Compound  Symmetry  Case  Method  Directionally averaged hole effective mass (harmonic mean) [m_e]  Energy difference ΔE with respect to the unstrained lattice [meV/atom]  ⟨σ∥⟩ (tension positive) [GPa]
alpha-BeCl2  Ibam  -2% biaxial strain in the (100) plane  rVV10  2.834  2.676  -1.016